Simulation summary

| compound | space group | case | method | result |
|---|---|---|---|---|
| tetragonal indium monoselenide (InSe) | No. 139 | ε_biax = +1% in the (001) plane, all other strains zero | r²SCAN | density of states within about 0.2 eV of the Fermi level 0.044 states/eV per atom; energy relative to the unstrained cell 1.701 meV/atom; mean in-plane stress, positive in tension 1.183 GPa |
| rhombohedral Zr4Te3SeH4I4 | No. 160 | - | HSE | calculated band gap 1.89 eV |
| monoclinic lutetium dicarbide (LuC2) | No. 12 | - | r²SCAN | elastic Debye temperature 398.0 K |
| monoclinic NaCuMnSe2 | No. 8 | -1.6% equibiaxial strain in (001) | r²SCAN | longest distance from Cu to its first shell of neighbours 2.882 Å; strain normal to the (001) plane 1.295 % |